Simulation summary

According to r²SCAN, a neutral Zn-site vacancy (V_Zn) in Zn3Pd9B (space group No. 14) has a change of the net moment by a vacancy of 0.00 μB.
According to r²SCAN, a neutral N-site vacancy (V_N) in ordered Hf1.5Zr2.5N (space group No. 72) has a change of the net moment by a vacancy of 0.00 μB.